| Compound | Case | Method | Remark | Result |
|---|---|---|---|---|
| clean In0.5Ga0.5As(110) slab | O atom (bonded to Ru, and to Ga and In of the surface) of intact adsorbed RuO4, coverage 0.69 per nm² | PBEsol ΔSCF on r2SCAN+rVV10 geometries | not checked against measurements; the alloy is an ordered stand-in; a bond of the surface opens; less sure, as electrons probably drifted into a level that the hole pulls down | O 1s binding energy shift relative to O bonded to Ru in gas-phase RuO4 -4.08 eV |
| amorphous oxide of In and Ga in the atomic ratio 1:1 | O atom (of a hydroxyl; neighbours Ga at 1.99 Å (which has 5 O), In at 2.29 Å (6 O); H at 0.971 Å; 0.97 Å from the defect) at interstitial H (charge -1; as a hydroxyl; nearest metals Ga at 2.4 Å, In at 2.5 Å, In at 2.6 Å, Ga at 3.1 Å and In at 3.2 Å) | r2SCAN ΔSCF | a learned potential made the glass; metals trap two of the electrons, and in HSE06 such forms are almost never as stable as charge +1; includes a lasting rearrangement of the glass; without the cell's charged background, about 0.2 eV higher per unit of positive charge | ΔEB(O 1s) with respect to the pristine-film O average 0.65 eV |
| GaN(0001), with NH2 on three in four of the top Ga atoms and NH3 on the rest | O atom (in CHO2, which has no bond to the surface; bonded to C; accepting 2 H bonds from N; one of 2 alike) of reacted HCOOH (split into CHO2 (with no bond to the surface) and H (on N)), coverage 0.95 per nm² | PBEsol ΔSCF on r2SCAN+rVV10 geometries | not checked against measurements; the slab has an unscreened polarization field; other products may be lower | O 1s binding energy shift relative to O bonded to C in gas-phase HCOOH -4.03 eV |
| amorphous HfO2 on amorphous In2O3 | O atom (bonded to 1 H at 0.97 Å and 2 In at 2.10 to 2.22 Å; bonded to the added H; 3.0 Å into the amorphous In2O3 from the interface) at Al on In's site with added H (charge +1; 3.5 Å into the amorphous In2O3 from the interface) in a stack | HSE06 ΔSCF | atoms' shifts narrowly missed their lab check; one small model of the interface; includes a wider rearrangement of the stack | ΔBE (O 1s, same atom, with defect minus without) 2.09 eV |
| bixbyite In2O3(001) capped with amorphous Al2O3 | O atom (bonded to 1 W at 1.77 Å and 1 In at 2.19 Å with an angle of 147°; bonded to the added W; 0.6 Å into the bixbyite In2O3 from the interface) at W on In's site with added H (charge +3; spin moment 1 μB; at the interface) in a stack | PBEsol ΔSCF on HSE06 geometries | atoms' shifts narrowly missed their lab check; one small model of the interface; the mean of any spin-split line; includes a wider rearrangement of the stack | core-level O 1s binding-energy shift (relative to the mean line inside the bixbyite In2O3 without the defect) 1.90 eV |
| monoclinic-phase (001) HfO2 on top of a-SiO2 | O atom (bonded to 1 Si at 1.61 Å and 2 Hf at 2.20 to 2.21 Å; 2.4 Å from the defect's centre; 0.1 Å into the amorphous SiO2 from the interface) at an O vacancy (charge 0; 0.7 Å into the monoclinic HfO2 from the interface) in a stack | HSE06 ΔSCF | atoms' shifts narrowly missed their lab check; one small model of the interface | ΔBE (O 1s, same atom, with defect minus without) 0.30 eV |
| hydroxylated α-Al2O3(0001) slab carrying 15.3 bridging OH groups per square nanometer of surface | O atom (in C4H13AlNO; bonded to H and Al; accepting an H bond from O) of the adsorbed product of the step O-AlH2(NEtMe2)* + H2O → O-AlH(OH)(NEtMe2)* + H2 (earlier: AlH3(NEtMe2) binds at O-H and loses H as H2), coverage 0.73 per nm² | PBEsol ΔSCF on r2SCAN+rVV10 geometries | not checked against measurements; the product may have lower forms | oxygen 1s core-electron binding energy shift (ΔCEBE) from O bonded to 2 H in gaseous H2O -4.97 eV |
| HfO2(-111) (monoclinic, hydroxylated, 2.3 terminal OH + 2.3 bridging OH + 2.3 H2O per nm²) | O atom (bonded to H and C; accepting an H bond from O, donating 2 H bonds to O) of intact adsorbed acetylacetone (enol), coverage 0.76 per nm² | HSE06 ΔSCF on r2SCAN+rVV10 geometries | not checked against measurements; at best metastable, as a reacted form is lower | oxygen 1s core-level binding-energy shift relative to O bonded to H and C in gaseous Hacac 0.53 eV |
| non-crystalline In–Ga–Zn oxide with [In]:[Ga]:[Zn] = 3:2:1 | O atom (neighbours Ga at 1.88 Å (which has 4 O), Zn at 1.97 Å (4 O), In at 2.05 Å (5 O); 2.72 Å from the defect) at an O vacancy (charge 0; the missing O was bonded to 1 In and 2 Ga; nearest metals Ga at 1.5 Å, In at 1.9 Å, Ga at 2.2 Å, Ga at 3.4 Å and Ga at 3.5 Å) | LAK ΔSCF on r2SCAN geometries | not checked against measurements; a learned potential made the glass | ΔEB(O 1s) with respect to the pristine-film O average 0.02 eV |
| amorphous oxide of In and Ga in the atomic ratio 1:2 | O atom (neighbours Ga at 1.88 Å (which has 5 O), In at 2.16 Å (5 O), In at 2.20 Å (5 O), Ga at 2.20 Å (5 O); 1.39 Å from the defect) at an O vacancy (charge 0; the missing O was bonded to 2 In and 2 Ga; nearest metals In at 1.8 Å, Ga at 2.1 Å, Ga at 2.1 Å, In at 2.6 Å and Ga at 3.3 Å) | LAK ΔSCF on r2SCAN geometries | not checked against measurements; a learned potential made the glass | ΔEB(O 1s) with respect to the pristine-film O average 0.18 eV |
| SiO2 on Si(001) (model 3) | O atom (bonded to 2 Si at 1.60 Å with an angle of 156°; 3.2 Å from the defect's centre; 4.6 Å into the amorphous SiO2 from the other interface) at an O dangling bond (backed by one Si) with Cl in place of the O (charge 0; 5.5 Å into the amorphous SiO2 from the interface) in a stack | PBEsol ΔSCF on HSE06 geometries | atoms' shifts narrowly missed their lab check; one small model of the interface | O 1s core-electron binding energy shift (ΔCEBE), zeroed at the interior average of the amorphous SiO2 film without the defect -0.12 eV; initial-state term of the O 1s XPS chemical shift, measured from the mean peak position within the amorphous SiO2 layer of the model without the defect -0.08 eV; final-state relaxation component of the oxygen 1s photoemission shift from the average line inside the amorphous SiO2 before the defect is introduced -0.04 eV |
| HfO2/SiO2 dielectric stack on the (001) surface of Si0.75Ge0.25 constrained in plane to the Si lattice constant | O atom (bonded to 1 B at 1.33 Å and 1 Si at 1.66 Å with an angle of 136°; bonded to the added B; 0.2 Å into the Si0.75Ge0.25 from the Si0.75Ge0.25/SiO2 interface at the channel's lower face) at a Si dangling bond (backed by two Ge and one O) with B in place of the Si (charge 0; 0.9 Å into the Si0.75Ge0.25 from the Si0.75Ge0.25/SiO2 interface at the channel's lower face) in a stack | PBEsol ΔSCF on HSE06 geometries | atoms' shifts narrowly missed their lab check; one small model of the interface; the alloy is an ordered stand-in; includes this model's interface dipole | ΔBE of O 1s (reference: mean line inside the a-SiO2 on top of the channel, defect absent) -0.63 eV; initial-state term of the O 1s binding-energy shift relative to the average line in the amorphous SiO2 on the channel's top face without the defect 0.47 eV; final-state (screening) part of the O 1s shift relative to the mean line inside the amorphous SiO2 on the channel's upper face without the defect -1.10 eV |